Computed values

Formula	System	Functional	Remark	out-of-plane IR intensity per cell [km/mol]
α-cristobalite SiO2(101) with 4.9 single silanols per nm²	band of the Si-O stretch of OH bonded to Si (mixed with the motion of the slab's own bonds; bend of OH bonded to Si; the higher in wavenumber of 2 such; one mode per cell) at the reacting site after the step O-H* + HfCl4 → O-HfCl3* + HCl, 1.6 nm² cell	r²SCAN+rVV10	not checked against measurements; the product may have lower forms	13
bare Si(100), with buckled dimers (p(2×2))	band of the torsion of CH3 bonded to N (one mode per cell) at the reacting site after the step Hf(NEtMe)4 → Hf(NEtMe)3* + NEtMe*, 1.2 nm² cell	r²SCAN+rVV10	not checked against measurements; this method's intensities are noisy on Si and Ge, and weak ones by twofold or more; the product may have lower forms	0.5